isotropic Eliashberg theory in r2SCAN run on Ti3SiC2 MAX phase finished: isotropic Eliashberg T_c = 0.2 K
isotropic Eliashberg theory in r2SCAN run on Cu5In (P-62m) finished: isotropic Eliashberg T_c = 0.0 K
isotropic Eliashberg theory in r2SCAN run on NiIrSi (F-43m, No. 216) finished: isotropic Eliashberg T_c = 0.0 K
isotropic Eliashberg theory in r2SCAN run on La2ZnBi4 (P-4m2, No. 115) finished: isotropic Eliashberg T_c = 0.0 K